Simulation summary

[LAK on r²SCAN geometries] amorphous 3:2:1 indium-gallium-zinc oxide, O atom (bonded to 1 In and 2 Ga; 2.98 Å from the defect) at interstitial H (charge -1; as a hydroxyl; nearest metals Ga at 2.6 Å, In at 2.7 Å, In at 2.8 Å, In at 3.0 Å and In at 3.4 Å) (remark: such values missed their lab check; a learned potential made the glass; it may ionize in a larger cell; metals trap two of the electrons, and in HSE06 such forms are almost never as stable as charge +1; the sign means little, as η is near 1): ¹⁷O quadrupolar coupling constant C_Q = -3.71 MHz
[r2SCAN] amorphous 1:4:1 indium-gallium-zinc oxide, O atom (bonded to 2 In, 1 Ga and 1 Zn; 2.86 Å from the defect) at an O vacancy (charge 0; the missing O was bonded to 2 Ga and 1 Zn; nearest metals Ga at 1.5 Å, Ga at 1.6 Å, Zn at 2.2 Å, Zn at 3.6 Å and Zn at 3.6 Å) (remark: such values missed their lab check; a learned potential made the glass): ¹⁷O quadrupolar coupling constant C_Q = 2.23 MHz, η (EFG) = 0.21
[LAK on r²SCAN geometries] amorphous InGaO_x (In/Ga = 1/5), O atom (bonded to 3 Ga; 3.77 Å from the defect) at an O vacancy holding two H (charge +2; as one H on metal and a hydroxyl; the missing O was bonded to 3 Ga; nearest metals Ga at 1.9 Å, Ga at 1.9 Å, Ga at 3.1 Å, Ga at 3.8 Å and Ga at 3.9 Å) (remark: such values missed their lab check; a learned potential made the glass): ¹⁷O quadrupolar coupling constant C_Q = 4.00 MHz